Relaxed structures from a DFT study of these cases:
- tetrakis(dimethylamido)hafnium adsorbed on a full inhibitor layer of (dimethylamino)trimethylsilane (bound by SiMe3(NMe2) → SiMe3(NMe2)*; 0.9 per nm²) on amorphous Al2O3 with 7.2 F per nm²
- the reaction Hf(NMe2)4 → Hf(NMe2)3* + NMe2* (Hf(NMe2)4 = tetrakis(dimethylamido)hafnium) at a full inhibitor layer of (dimethylamino)trimethylsilane (bound by SiMe3(NMe2) → SiMe3(NMe2)*; 0.9 per nm²) on amorphous Al2O3 with 7.2 F per nm²
- the reaction [C5H15NSi]* + Hf(NMe2)4 → [C5H15NSi]·Hf(NMe2)4 (Hf(NMe2)4 = tetrakis(dimethylamido)hafnium) at a full inhibitor layer of (dimethylamino)trimethylsilane (bound by SiMe3(NMe2) → SiMe3(NMe2)*; 0.9 per nm²) on amorphous Al2O3 with 7.2 F per nm²

They can include metastable forms and reference structures, such as a clean host or a free molecule. Learned potentials proposed many of the starting structures, and made any amorphous part.

A slab (Al36C13F8H45HfN5O53Si), relaxed in r2SCAN+rVV10 with the first 52 atoms held:
162
Lattice="10.3634 0 0 -0.0736 10.699 0 0 0 30" pbc="T T F"
H 0.559 4.656 6
H 9.607 0.713 6.199
H 5.632 10.403 6.731
O 0.467 5.129 6.829
O 9.748 10.666 6.761
H 9.216 6.821 7.071
O 5.081 10.394 7.52
H 5.85 3.325 7.611
H 1.074 0.032 7.696
O 8.667 6.339 7.703
O 9.895 2.857 7.856
O 7.309 9.059 7.923
O 7.394 1.112 8.008
O 5.21 2.731 8.013
O 2.407 3.369 8.13
Al 9.449 4.684 8.081
Al 1.776 5.05 8.104
O 2.843 6.349 8.106
Al 8.641 10.293 8.097
O 1.708 0.529 8.281
Al 1.059 2.227 8.485
Al 5.694 1.061 8.626
O 7.882 4.029 8.639
O 9.609 8.793 8.656
Al 8.473 2.212 8.85
Al 5.698 9.097 8.78
Al 8.071 7.672 8.858
O 3.776 9.044 9.201
Al 3.864 3.176 9.336
O 0.419 4.942 9.326
O 9.387 0.712 9.424
Al 3.141 7.388 9.432
O 4.031 1.361 9.509
O 6.329 7.542 9.528
Al 2.936 10.63 9.5
O 5.972 10.427 9.972
Al 6.879 4.149 10.114
O 0.801 2.328 10.245
O 5.134 4.168 10.174
Al 10.305 8.272 10.16
O 1.593 7.613 10.329
O 9.011 7.104 10.36
O 7.605 2.534 10.503
O 2.728 4.054 10.619
Al 0.226 0.58 10.739
O 4.096 6.629 10.674
Al 0.954 4.024 10.781
O 1.936 10.629 10.955
O 7.274 5.504 11.122
Al 5.875 6.843 11.183
O 9.971 9.604 11.252
Al 4.009 4.947 11.604
Al 8.885 5.928 11.682
Al 5.901 10.102 11.688
O 10.06 4.582 11.876
Al 1.998 7.245 12.042
Al 8.131 1.863 12.05
O 9.803 1.263 12.239
O 6.345 8.375 12.215
O 7.014 0.578 12.49
O 2.48 5.627 12.526
O 5.223 5.708 12.644
O 0.327 7.458 12.655
Al 2.604 10.438 12.688
O 4.47 10.564 12.671
Al 10.095 9.143 12.905
O 2.782 8.544 12.973
O 8.037 3.245 13.136
O 2.303 1.443 13.338
O 5.239 2.496 13.374
O 8.635 5.953 13.458
O 0.904 10.2 13.594
Al 9.5 4.322 13.725
Al 0.453 1.219 13.758
Al 5.735 0.709 13.947
F 0.362 3.006 13.936
Al 7.071 8.425 13.937
O 8.857 8.556 13.98
Al 3.615 2.33 14.088
Al 6.666 3.187 14.269
Al 2.249 5.219 14.267
Al 9.945 6.939 14.318
Al 5.153 5.949 14.376
O 0.537 5.421 14.471
O 3.201 3.874 14.609
Al 2.782 8.131 14.712
O 6.642 9.966 14.656
O 3.476 6.509 14.823
O 6.48 7.055 14.866
F 4.269 1.01 15.078
O 9.506 1.175 15.096
O 6.839 1.675 15.139
O 6.142 4.649 15.069
F 1.087 7.847 15.123
O 8.677 4.104 15.432
Al 7.924 0.351 15.49
F 3.538 9.25 15.637
Al 7.569 5.63 15.668
F 9.014 6.734 15.841
Al 9.501 2.682 16.169
H 1.107 10.234 16.349
F 0.683 3.069 16.629
H 4.723 3.557 16.744
H 10.024 9.283 16.742
F 8.06 10.296 16.989
H 4.328 6.88 17.072
C 0.524 9.788 17.176
H 6.552 7.878 17.269
H 5.852 10.085 17.412
F 8.522 2.187 17.47
N 7.199 5.864 17.611
H 1.178 9.006 17.61
H 6.046 2.81 17.679
C 5.206 3.51 17.719
H 8.241 7.72 17.791
H 2.025 1.158 17.925
H 9.292 5.475 17.851
C 7.232 7.338 17.922
H 4.786 0.592 18.01
C 4.303 6.44 18.068
N 0.221 0.064 18.161
H 3.329 5.955 18.187
C 8.348 5.242 18.348
C 5.472 10.555 18.319
H 4.478 3.086 18.419
H 8.219 4.163 18.397
Si 5.642 5.183 18.379
C 1.447 0.629 18.701
H 4.357 7.265 18.782
H 4.919 9.779 18.883
H 6.946 7.511 18.96
N 6.594 0.448 19.115
Hf 8.713 0.392 19.108
H 2.04 10.541 19.101
H 10.168 3.198 19.195
H 8.391 5.637 19.363
H 1.247 1.33 19.509
H 5.236 1.796 20.04
H 0.446 9.182 20.086
C 5.95 5.033 20.21
C 5.982 1.026 20.299
C 9.973 3.044 20.259
N 8.729 9.405 20.288
H 6.631 4.213 20.447
N 9.273 1.806 20.499
H 9.946 7.687 20.508
H 9.415 3.915 20.642
H 4.989 4.797 20.677
H 6.321 5.946 20.678
C 9.981 8.78 20.667
H 6.687 9.188 20.721
H 0.588 3.059 20.768
H 5.441 0.272 20.898
H 6.724 1.496 20.948
H 7.677 7.742 21.047
C 7.659 8.846 21.079
H 10.205 8.93 21.736
C 9.134 1.591 21.925
H 8.631 0.646 22.133
H 7.744 9.11 22.148
H 10.114 1.567 22.426
H 8.551 2.397 22.404

A slab (Al36C5F8H21NO53Si), relaxed in r2SCAN+rVV10 with the first 52 atoms held:
125
Lattice="10.3634 0 0 -0.0736 10.699 0 0 0 27.5" pbc="T T F"
H 0.559 4.656 6
H 9.607 0.713 6.199
H 5.632 10.403 6.731
O 0.467 5.129 6.829
O 9.748 10.666 6.761
H 9.216 6.821 7.071
O 5.081 10.394 7.52
H 5.85 3.325 7.611
H 1.074 0.032 7.696
O 8.667 6.339 7.703
O 9.895 2.857 7.856
O 7.309 9.059 7.923
O 7.394 1.112 8.008
O 5.21 2.731 8.013
O 2.407 3.369 8.13
Al 9.449 4.684 8.081
Al 1.776 5.05 8.104
O 2.843 6.349 8.106
Al 8.641 10.293 8.097
O 1.708 0.529 8.281
Al 1.059 2.227 8.485
Al 5.694 1.061 8.626
O 7.882 4.029 8.639
O 9.609 8.793 8.656
Al 8.473 2.212 8.85
Al 5.698 9.097 8.78
Al 8.071 7.672 8.858
O 3.776 9.044 9.201
Al 3.864 3.176 9.336
O 0.419 4.942 9.326
O 9.387 0.712 9.424
Al 3.141 7.388 9.432
O 4.031 1.361 9.509
O 6.329 7.542 9.528
Al 2.936 10.63 9.5
O 5.972 10.427 9.972
Al 6.879 4.149 10.114
O 0.801 2.328 10.245
O 5.134 4.168 10.174
Al 10.305 8.272 10.16
O 1.593 7.613 10.329
O 9.011 7.104 10.36
O 7.605 2.534 10.503
O 2.728 4.054 10.619
Al 0.226 0.58 10.739
O 4.096 6.629 10.674
Al 0.954 4.024 10.781
O 1.936 10.629 10.955
O 7.274 5.504 11.122
Al 5.875 6.843 11.183
O 9.971 9.604 11.252
Al 4.009 4.947 11.604
Al 8.882 5.931 11.687
Al 5.894 10.097 11.688
O 10.064 4.587 11.881
Al 1.999 7.244 12.043
Al 8.127 1.858 12.05
O 9.804 1.27 12.232
O 6.335 8.372 12.221
O 7.007 0.578 12.477
O 2.483 5.624 12.53
O 5.22 5.707 12.647
O 0.33 7.456 12.66
Al 2.6 10.441 12.686
O 4.46 10.568 12.663
Al 10.087 9.144 12.906
O 2.78 8.54 12.981
O 8.034 3.247 13.13
O 2.293 1.447 13.33
O 5.227 2.507 13.359
O 8.628 5.941 13.467
O 0.904 10.196 13.594
Al 9.502 4.317 13.721
Al 0.443 1.214 13.753
Al 5.745 0.706 13.942
F 0.365 3.01 13.96
Al 7.061 8.449 13.959
O 8.845 8.536 13.957
Al 3.609 2.332 14.076
Al 6.654 3.186 14.255
Al 2.246 5.216 14.268
Al 9.935 6.947 14.318
Al 5.148 5.957 14.375
O 0.536 5.43 14.48
O 3.18 3.863 14.636
Al 2.75 8.135 14.718
O 6.609 9.981 14.662
O 3.466 6.516 14.831
O 6.478 7.055 14.876
F 4.262 1.016 15.07
O 9.511 1.157 15.067
O 6.833 1.672 15.116
O 6.126 4.647 15.074
F 1.055 7.871 15.154
O 8.666 4.103 15.421
Al 7.92 0.352 15.596
Al 7.573 5.628 15.628
F 3.434 9.258 15.694
F 9.008 6.729 15.844
Al 9.428 2.644 16.136
F 0.551 3.01 16.777
F 8.189 9.984 16.828
H 4.697 3.423 16.857
H 4.25 6.609 17.044
F 8.363 1.948 17.256
H 6.534 7.79 17.373
H 6.228 2.794 17.482
N 7.248 5.787 17.616
C 5.341 3.377 17.734
H 8.248 7.673 17.75
H 9.348 5.422 17.787
C 7.271 7.251 17.964
C 4.327 6.269 18.076
H 8.317 4.062 18.285
C 8.424 5.147 18.294
H 3.388 5.761 18.313
Si 5.717 5.073 18.378
H 4.802 2.832 18.515
H 4.401 7.155 18.709
H 7.056 7.389 19.026
H 8.482 5.484 19.33
C 6.024 4.966 20.219
H 6.713 4.161 20.48
H 5.064 4.735 20.69
H 6.388 5.891 20.67

A slab (Al36C13F8H45HfN5O53Si), relaxed in r2SCAN+rVV10 with the first 52 atoms held:
162
Lattice="10.3634 0 0 -0.0736 10.699 0 0 0 30" pbc="T T F"
H 0.559 4.656 6
H 9.607 0.713 6.199
H 5.632 10.403 6.731
O 0.467 5.129 6.829
O 9.748 10.666 6.761
H 9.216 6.821 7.071
O 5.081 10.394 7.52
H 5.85 3.325 7.611
H 1.074 0.032 7.696
O 8.667 6.339 7.703
O 9.895 2.857 7.856
O 7.309 9.059 7.923
O 7.394 1.112 8.008
O 5.21 2.731 8.013
O 2.407 3.369 8.13
Al 9.449 4.684 8.081
Al 1.776 5.05 8.104
O 2.843 6.349 8.106
Al 8.641 10.293 8.097
O 1.708 0.529 8.281
Al 1.059 2.227 8.485
Al 5.694 1.061 8.626
O 7.882 4.029 8.639
O 9.609 8.793 8.656
Al 8.473 2.212 8.85
Al 5.698 9.097 8.78
Al 8.071 7.672 8.858
O 3.776 9.044 9.201
Al 3.864 3.176 9.336
O 0.419 4.942 9.326
O 9.387 0.712 9.424
Al 3.141 7.388 9.432
O 4.031 1.361 9.509
O 6.329 7.542 9.528
Al 2.936 10.63 9.5
O 5.972 10.427 9.972
Al 6.879 4.149 10.114
O 0.801 2.328 10.245
O 5.134 4.168 10.174
Al 10.305 8.272 10.16
O 1.593 7.613 10.329
O 9.011 7.104 10.36
O 7.605 2.534 10.503
O 2.728 4.054 10.619
Al 0.226 0.58 10.739
O 4.096 6.629 10.674
Al 0.954 4.024 10.781
O 1.936 10.629 10.955
O 7.274 5.504 11.122
Al 5.875 6.843 11.183
O 9.971 9.604 11.252
Al 4.009 4.947 11.604
Al 8.884 5.914 11.679
Al 5.919 10.104 11.69
O 10.067 4.593 11.874
Al 8.139 1.876 12.048
Al 2.006 7.248 12.045
O 9.813 1.27 12.229
O 6.351 8.371 12.209
O 7.047 0.57 12.491
O 2.481 5.626 12.532
O 5.217 5.712 12.651
O 0.345 7.483 12.674
Al 2.627 10.454 12.685
O 4.492 10.58 12.669
Al 10.113 9.164 12.91
O 2.789 8.553 12.984
O 8.063 3.251 13.121
O 2.355 1.464 13.322
O 5.32 2.524 13.438
O 8.627 5.966 13.45
O 0.921 10.233 13.592
Al 0.494 1.271 13.72
Al 9.491 4.312 13.768
Al 5.769 0.739 13.942
F 0.429 3.05 13.877
Al 7.072 8.402 13.926
O 8.864 8.582 13.988
Al 3.675 2.355 14.081
Al 2.223 5.206 14.27
Al 9.926 6.95 14.309
Al 6.814 3.216 14.402
Al 5.123 5.93 14.385
O 0.517 5.449 14.46
O 3.195 3.874 14.63
O 6.654 9.947 14.641
Al 2.743 8.133 14.719
O 3.444 6.514 14.835
O 6.462 7.045 14.869
O 9.555 1.238 15.048
F 4.291 1.013 15.086
O 6.888 1.627 15.149
O 6.075 4.648 15.146
F 1.044 7.893 15.167
Al 8.018 0.317 15.35
O 8.525 4.031 15.415
Al 7.535 5.621 15.686
F 3.413 9.26 15.707
F 8.997 6.708 15.84
H 1.911 1.07 16.303
H 0.666 10.435 16.309
Al 9.631 2.558 16.396
F 0.485 3.718 16.519
F 8.41 10.222 16.797
C 1.236 0.471 16.94
H 4.596 3.651 17.01
H 4.401 7.052 16.976
H 6.07 0.721 17.193
H 6.617 7.973 17.283
F 8.269 2.191 17.47
N 0.273 1.328 17.641
H 1.817 10.637 17.639
N 7.198 5.947 17.652
H 8.324 7.759 17.689
H 0.191 8.799 17.651
H 5.353 9.862 17.739
H 6.078 3.05 17.761
C 5.195 3.672 17.922
H 9.265 5.433 17.858
C 7.317 7.426 17.91
C 4.311 6.656 17.985
C 5.779 0.152 18.076
H 1.887 2.639 18.089
H 3.323 6.193 18.067
H 8.131 4.199 18.442
C 8.322 5.27 18.381
Si 5.613 5.404 18.433
H 4.901 0.664 18.499
C 1.072 2.118 18.603
H 4.612 3.206 18.722
H 4.342 7.509 18.667
C 0.242 8.541 18.709
H 10.286 7.492 18.806
Hf 8.89 0.404 18.853
N 6.852 0.066 19.04
H 7.112 7.647 18.96
H 1.301 8.577 19.013
H 0.457 2.868 19.103
H 1.512 1.468 19.37
H 8.405 5.675 19.392
N 9.778 9.416 19.516
H 5.842 9.215 20.154
H 7.165 2.41 20.316
C 5.851 5.471 20.284
C 6.272 10.225 20.284
N 9.021 1.476 20.593
H 6.218 6.434 20.643
H 5.54 0.154 20.699
H 6.507 4.688 20.663
H 4.866 5.317 20.736
H 9.177 7.908 20.878
C 9.68 8.89 20.863
C 8.008 2.421 21.012
H 7.057 10.155 21.039
H 8.408 3.448 21.06
H 0.5 0.721 21.265
H 0.313 8.743 21.31
C 10.12 1.472 21.535
H 9.122 9.565 21.512
H 0.266 2.448 21.579
H 7.622 2.186 22.017
H 9.768 1.249 22.554

A slab (Al36C13F8H45HfN5O53Si), relaxed in r2SCAN+rVV10 with the first 52 atoms held:
162
Lattice="10.3634 0 0 -0.0736 10.699 0 0 0 30" pbc="T T F"
H 0.559 4.656 6
H 9.607 0.713 6.199
H 5.632 10.403 6.731
O 0.467 5.129 6.829
O 9.748 10.666 6.761
H 9.216 6.821 7.071
O 5.081 10.394 7.52
H 5.85 3.325 7.611
H 1.074 0.032 7.696
O 8.667 6.339 7.703
O 9.895 2.857 7.856
O 7.309 9.059 7.923
O 7.394 1.112 8.008
O 5.21 2.731 8.013
O 2.407 3.369 8.13
Al 9.449 4.684 8.081
Al 1.776 5.05 8.104
O 2.843 6.349 8.106
Al 8.641 10.293 8.097
O 1.708 0.529 8.281
Al 1.059 2.227 8.485
Al 5.694 1.061 8.626
O 7.882 4.029 8.639
O 9.609 8.793 8.656
Al 8.473 2.212 8.85
Al 5.698 9.097 8.78
Al 8.071 7.672 8.858
O 3.776 9.044 9.201
Al 3.864 3.176 9.336
O 0.419 4.942 9.326
O 9.387 0.712 9.424
Al 3.141 7.388 9.432
O 4.031 1.361 9.509
O 6.329 7.542 9.528
Al 2.936 10.63 9.5
O 5.972 10.427 9.972
Al 6.879 4.149 10.114
O 0.801 2.328 10.245
O 5.134 4.168 10.174
Al 10.305 8.272 10.16
O 1.593 7.613 10.329
O 9.011 7.104 10.36
O 7.605 2.534 10.503
O 2.728 4.054 10.619
Al 0.226 0.58 10.739
O 4.096 6.629 10.674
Al 0.954 4.024 10.781
O 1.936 10.629 10.955
O 7.274 5.504 11.122
Al 5.875 6.843 11.183
O 9.971 9.604 11.252
Al 4.009 4.947 11.604
Al 8.897 5.891 11.657
Al 5.916 10.133 11.691
O 10.077 4.565 11.9
Al 2.029 7.265 12.04
Al 8.152 1.888 12.065
O 6.333 8.4 12.198
O 9.834 1.261 12.269
O 7.037 0.595 12.518
O 2.468 5.629 12.535
O 5.205 5.738 12.647
O 0.386 7.509 12.705
Al 2.654 10.492 12.651
O 4.495 10.628 12.659
Al 10.135 9.196 12.922
O 2.852 8.56 12.957
O 8.019 3.247 13.137
O 2.353 1.532 13.217
O 8.624 6.025 13.391
O 5.273 2.587 13.5
O 1.021 10.215 13.577
Al 0.567 1.251 13.757
Al 9.389 4.318 13.848
Al 5.744 0.823 13.931
Al 7.059 8.448 13.891
O 8.846 8.609 13.957
Al 3.612 2.387 14.117
F 0.197 2.949 14.129
Al 2.164 5.232 14.263
Al 9.883 6.962 14.292
Al 5.043 6 14.365
Al 6.816 3.326 14.488
O 0.455 5.43 14.54
O 3.054 3.871 14.696
Al 2.689 8.182 14.686
O 6.584 9.961 14.677
O 3.372 6.552 14.837
O 6.391 7.118 14.844
O 9.591 0.67 15.071
F 4.25 1.011 15.076
O 6.882 1.687 15.193
O 5.895 4.723 15.19
F 0.999 7.902 15.152
O 8.299 4.261 15.33
Al 7.889 0.309 15.416
Al 7.386 5.738 15.664
F 1.512 1.482 15.819
F 8.897 6.817 15.828
F 3.291 9.266 15.774
Al 0.094 0.95 16.566
H 4.343 3.865 16.834
H 4.33 7.229 17.019
F 8.136 10.509 17.073
H 10.007 8.729 17.162
H 6.696 8.024 17.372
H 1.399 8.831 17.351
F 9.552 2.062 17.537
N 7.076 5.945 17.647
H 5.971 10.341 17.636
H 5.695 3.079 17.66
C 4.875 3.793 17.782
H 9.111 5.34 17.795
C 0.442 9.078 17.816
H 8.343 7.63 17.896
H 2.52 0.101 17.99
C 4.254 6.827 18.029
C 7.293 7.38 18.017
N 0.331 10.53 18.03
H 4.97 0.967 18.068
H 7.947 4.065 18.157
H 3.233 6.452 18.151
C 8.158 5.128 18.282
Si 5.456 5.448 18.381
C 5.679 0.234 18.472
H 4.192 3.386 18.535
C 1.667 0.322 18.641
H 4.39 7.661 18.722
H 1.622 1.403 18.803
H 0.375 8.537 18.765
H 0.029 3.372 19.113
H 7.019 7.56 19.058
H 5.027 10.258 19.128
Hf 8.79 0.598 19.15
N 6.754 0.869 19.212
H 8.236 5.367 19.345
H 1.777 10.55 19.612
H 5.434 2.281 20.075
C 10.316 3.182 20.182
C 5.711 5.353 20.235
C 6.195 1.546 20.372
N 9.577 1.967 20.462
H 6.363 4.53 20.53
N 8.678 9.727 20.468
H 0.973 3.13 20.598
H 9.835 4.056 20.648
H 6.604 9.397 20.573
H 4.732 5.168 20.689
H 6.098 6.275 20.674
H 0.403 9.75 20.749
H 6.968 2.073 20.934
H 10.013 8.163 20.991
H 5.702 0.834 21.054
H 7.602 8.039 21.14
C 7.52 9.137 21.104
C 9.876 9.248 21.127
C 9.465 1.808 21.902
H 8.898 0.912 22.157
H 9.834 9.429 22.213
H 7.418 9.472 22.15
H 0.092 1.738 22.378
H 8.955 2.673 22.357

A slab (Al36C5F8H21NO53Si), relaxed in r2SCAN+rVV10 with the first 52 atoms held:
125
Lattice="10.3634 0 0 -0.0736 10.699 0 0 0 27.5" pbc="T T F"
H 0.559 4.656 6
H 9.607 0.713 6.199
H 5.632 10.403 6.731
O 0.467 5.129 6.829
O 9.748 10.666 6.761
H 9.216 6.821 7.071
O 5.081 10.394 7.52
H 5.85 3.325 7.611
H 1.074 0.032 7.696
O 8.667 6.339 7.703
O 9.895 2.857 7.856
O 7.309 9.059 7.923
O 7.394 1.112 8.008
O 5.21 2.731 8.013
O 2.407 3.369 8.13
Al 9.449 4.684 8.081
Al 1.776 5.05 8.104
O 2.843 6.349 8.106
Al 8.641 10.293 8.097
O 1.708 0.529 8.281
Al 1.059 2.227 8.485
Al 5.694 1.061 8.626
O 7.882 4.029 8.639
O 9.609 8.793 8.656
Al 8.473 2.212 8.85
Al 5.698 9.097 8.78
Al 8.071 7.672 8.858
O 3.776 9.044 9.201
Al 3.864 3.176 9.336
O 0.419 4.942 9.326
O 9.387 0.712 9.424
Al 3.141 7.388 9.432
O 4.031 1.361 9.509
O 6.329 7.542 9.528
Al 2.936 10.63 9.5
O 5.972 10.427 9.972
Al 6.879 4.149 10.114
O 0.801 2.328 10.245
O 5.134 4.168 10.174
Al 10.305 8.272 10.16
O 1.593 7.613 10.329
O 9.011 7.104 10.36
O 7.605 2.534 10.503
O 2.728 4.054 10.619
Al 0.226 0.58 10.739
O 4.096 6.629 10.674
Al 0.954 4.024 10.781
O 1.936 10.629 10.955
O 7.274 5.504 11.122
Al 5.875 6.843 11.183
O 9.971 9.604 11.252
Al 4.009 4.947 11.604
Al 8.9 5.891 11.663
Al 5.909 10.128 11.691
O 10.083 4.564 11.901
Al 2.028 7.253 12.046
Al 8.135 1.899 12.056
O 6.331 8.397 12.197
O 9.809 1.267 12.252
O 7.03 0.599 12.505
O 2.474 5.618 12.547
O 5.205 5.732 12.656
O 0.378 7.487 12.696
Al 2.641 10.466 12.673
O 4.487 10.636 12.661
Al 10.132 9.162 12.909
O 2.838 8.55 12.965
O 8.032 3.263 13.121
O 2.332 1.495 13.332
O 8.635 6.027 13.396
O 5.272 2.604 13.471
O 0.991 10.206 13.546
Al 0.506 1.231 13.723
Al 5.741 0.831 13.916
Al 9.412 4.318 13.853
Al 7.058 8.433 13.894
O 8.843 8.619 13.955
Al 3.631 2.404 14.121
F 0.223 2.933 14.138
Al 2.172 5.23 14.284
Al 9.895 6.96 14.311
Al 5.054 5.994 14.382
Al 6.83 3.346 14.468
O 0.461 5.424 14.542
O 3.029 3.851 14.734
Al 2.704 8.172 14.711
O 6.605 9.964 14.654
O 3.383 6.54 14.846
O 6.406 7.1 14.847
O 9.692 0.703 15.104
F 4.29 1.059 15.1
O 6.923 1.691 15.118
O 5.898 4.708 15.216
F 1.014 7.896 15.151
Al 7.937 0.325 15.302
O 8.31 4.255 15.322
Al 7.408 5.729 15.687
F 3.422 9.295 15.668
F 8.89 6.84 15.82
Al 10.105 0.424 16.815
H 3.928 4.914 16.903
F 8.298 10.604 16.988
H 5.592 2.67 17.23
F 0.613 9.832 17.18
H 5.941 7.651 17.48
H 7.282 2.915 17.64
H 7.678 7.961 17.594
F 10.322 1.792 17.704
N 7.158 5.907 17.664
C 4.173 5.331 17.878
H 4.012 6.409 17.854
C 6.261 3.049 18.002
H 8.774 4.555 18.008
H 9.235 6.259 17.95
C 6.863 7.34 17.967
C 8.475 5.562 18.296
Si 5.871 4.818 18.426
H 3.457 4.918 18.594
H 6.14 2.422 18.888
H 6.778 7.497 19.044
H 8.403 5.635 19.383
C 5.998 5.045 20.28
H 5.948 6.084 20.612
H 5.142 4.529 20.724
H 6.896 4.593 20.703

A slab (Al36C5F8H21NO53Si), relaxed in r2SCAN+rVV10 with the first 52 atoms held:
125
Lattice="10.3634 0 0 -0.0736 10.699 0 0 0 27.5" pbc="T T F"
H 0.559 4.656 6
H 9.607 0.713 6.199
H 5.632 10.403 6.731
O 0.467 5.129 6.829
O 9.748 10.666 6.761
H 9.216 6.821 7.071
O 5.081 10.394 7.52
H 5.85 3.325 7.611
H 1.074 0.032 7.696
O 8.667 6.339 7.703
O 9.895 2.857 7.856
O 7.309 9.059 7.923
O 7.394 1.112 8.008
O 5.21 2.731 8.013
O 2.407 3.369 8.13
Al 9.449 4.684 8.081
Al 1.776 5.05 8.104
O 2.843 6.349 8.106
Al 8.641 10.293 8.097
O 1.708 0.529 8.281
Al 1.059 2.227 8.485
Al 5.694 1.061 8.626
O 7.882 4.029 8.639
O 9.609 8.793 8.656
Al 8.473 2.212 8.85
Al 5.698 9.097 8.78
Al 8.071 7.672 8.858
O 3.776 9.044 9.201
Al 3.864 3.176 9.336
O 0.419 4.942 9.326
O 9.387 0.712 9.424
Al 3.141 7.388 9.432
O 4.031 1.361 9.509
O 6.329 7.542 9.528
Al 2.936 10.63 9.5
O 5.972 10.427 9.972
Al 6.879 4.149 10.114
O 0.801 2.328 10.245
O 5.134 4.168 10.174
Al 10.305 8.272 10.16
O 1.593 7.613 10.329
O 9.011 7.104 10.36
O 7.605 2.534 10.503
O 2.728 4.054 10.619
Al 0.226 0.58 10.739
O 4.096 6.629 10.674
Al 0.954 4.024 10.781
O 1.936 10.629 10.955
O 7.274 5.504 11.122
Al 5.875 6.843 11.183
O 9.971 9.604 11.252
Al 4.009 4.947 11.604
Al 8.882 5.931 11.689
Al 5.892 10.097 11.688
O 10.065 4.587 11.883
Al 1.998 7.242 12.042
Al 8.126 1.857 12.051
O 9.803 1.27 12.23
O 6.334 8.374 12.224
O 7.003 0.579 12.476
O 2.483 5.622 12.532
O 5.221 5.709 12.647
O 0.328 7.452 12.659
Al 2.598 10.44 12.685
O 4.457 10.568 12.662
Al 10.085 9.142 12.906
O 2.778 8.538 12.98
O 8.032 3.248 13.128
O 2.288 1.446 13.326
O 5.213 2.515 13.346
O 8.626 5.937 13.472
O 0.904 10.193 13.593
Al 9.502 4.315 13.723
Al 0.44 1.211 13.751
Al 5.742 0.706 13.939
F 0.362 3.008 13.972
Al 7.06 8.46 13.967
O 8.843 8.532 13.955
Al 3.602 2.333 14.073
Al 6.64 3.191 14.24
Al 2.246 5.215 14.27
Al 9.933 6.946 14.319
Al 5.151 5.967 14.374
O 0.536 5.43 14.482
O 3.165 3.856 14.649
Al 2.749 8.134 14.717
O 6.605 9.99 14.67
O 3.467 6.516 14.832
O 6.479 7.061 14.88
F 4.258 1.018 15.065
O 9.508 1.155 15.06
O 6.821 1.681 15.102
O 6.126 4.652 15.066
F 1.055 7.87 15.153
O 8.666 4.1 15.424
Al 7.911 0.371 15.624
Al 7.576 5.629 15.621
F 3.433 9.257 15.694
F 9.011 6.726 15.846
Al 9.416 2.635 16.129
F 0.508 2.998 16.836
H 4.657 3.464 16.83
F 8.193 9.952 16.81
H 4.307 6.702 17.044
F 8.323 1.879 17.2
H 6.587 7.799 17.38
H 6.173 2.804 17.457
N 7.251 5.777 17.613
C 5.297 3.403 17.71
H 9.343 5.367 17.785
H 8.292 7.637 17.779
C 7.302 7.237 17.976
C 4.344 6.32 18.064
H 8.283 4.025 18.27
C 8.412 5.107 18.288
H 3.386 5.827 18.255
Si 5.704 5.088 18.364
H 4.746 2.864 18.486
H 4.42 7.18 18.731
H 7.075 7.369 19.036
H 8.474 5.432 19.327
C 6.001 4.961 20.205
H 6.665 4.134 20.462
H 5.033 4.754 20.671
H 6.389 5.871 20.664
